| compound | system | functional | remark | electric quadrupole coupling constant C_Q of the O-17 nucleus [MHz] |
|---|---|---|---|---|
| amorphous In-Ga-Zn-O (In:Ga:Zn = 1:1:4) | O atom (bonded to 4 Zn at 1.92 to 2.06 Å), quenched, defect-free, sample ID 4 | LAK on r²SCAN geometries | such values missed their lab check; a learned potential made the glass | -2.06 |